DFT results

Crystal, Symmetry, experiment, Method, Result
CaPd2O5, "P-1, #2", -, r²SCAN, density 5.33 g/cm³; energy above competing phases 20 meV/atom; cohesive energy 4.29 eV/atom
HfNTe, "P4/nmm, #129", -, revTPSS, density 9.01 g/cm³; states at Fermi level 0.47 per eV per atom
Zr9C8, P-31m, -, r²SCAN, density 6.44 g/cm³; energy above competing phases -5 meV/atom; cohesive energy 7.59 eV/atom; states at Fermi level 0.18 per eV per atom
Cu2NiAlS4, Pc, -, r²SCAN, density 3.96 g/cm³; energy above competing phases 42 meV/atom; cohesive energy 4.12 eV/atom
CsBa6Zr7O21, "P63/mmc, #194", -, r²SCAN, density 6.00 g/cm³; energy above competing phases 58 meV/atom; cohesive energy 6.61 eV/atom; states at Fermi level 0.13 per eV per atom
Mg5InGa6Al3Te20, "C2, #5", -, r²SCAN, density 4.72 g/cm³; energy above competing phases 1 meV/atom; cohesive energy 3.04 eV/atom
Ni4Al3Ge, "Im-3m, #229", -, DFT-LDA, density 7.07 g/cm³; energy above competing phases 46 meV/atom; states at Fermi level 0.32 per eV per atom
K6YZr4Se10, R-3m, -, r²SCAN+rVV10, density 4.29 g/cm³; energy above competing phases 70 meV/atom; cohesive energy 4.47 eV/atom; states at Fermi level 0.43 per eV per atom
NbGe2, Pnma, "NbGe2 (CrSi2 type, P6222): density 8.295 g/cm³ (X-ray density)", DFT-LDA, density 8.07 g/cm³; energy above competing phases 108 meV/atom; states at Fermi level 0.55 per eV per atom
PbHf2SnSe2S4, "Pmn21, #31", -, r²SCAN+rVV10, density 6.58 g/cm³; cohesive energy 5.05 eV/atom
Ba3Ag(PF6)8, F222, -, r²SCAN, density 3.00 g/cm³; energy above competing phases 15 meV/atom; cohesive energy 4.27 eV/atom
Li2Si7As6, C2/m, -, r²SCAN+rVV10, density 3.38 g/cm³; energy above competing phases 22 meV/atom; cohesive energy 3.90 eV/atom
Cs2AgVTe4, "Fddd, #70", -, r²SCAN+rVV10, density 4.99 g/cm³; energy above competing phases 20 meV/atom; cohesive energy 3.19 eV/atom
Ta3Co4Be8, "Fm-3m, #225", -, r²SCAN, density 9.08 g/cm³; cohesive energy 5.15 eV/atom; states at Fermi level 0.48 per eV per atom
Mg6CdO7, "R-3m, #166", -, r²SCAN, density 4.47 g/cm³; energy above competing phases 30 meV/atom; cohesive energy 4.93 eV/atom
Nb5As2Se2, C2/m, -, r²SCAN, density 7.53 g/cm³; energy above competing phases 28 meV/atom; cohesive energy 5.54 eV/atom; states at Fermi level 0.48 per eV per atom